[HSE06] cubic BaSrFe2O6 (#225): mixing energy relative to BaFeO3 and SrFeO3 in the Pm-3m structure = 9.433 meV atom⁻¹, νH = 0.239, polycrystalline P-wave velocity = 6.960 km/s, polycrystalline shear wave velocity = 4.076 km/s, Debye temperature from elastic constants = 591.5 K